Calculated properties

The (11-20) facet of CuLuNI (space group No. 156) (film thickness 5.6 Å) was studied in PBE+D3(BJ), where its surface energy equals 1.1 J/m2.
Within PBEsol, ZnMg₃Si₂O₈ (space group No. 164) is found to have a bulk modulus of 128 GPa.